Crystal  Space group  Functional  Elastic shear modulus [GPa]  Young's modulus [GPa]
Sc$_{2}$SbTe  R$\bar{3}$m, #166  r2SCAN+rVV10  42  104
V3Al2C  P4132  r2SCAN  131  323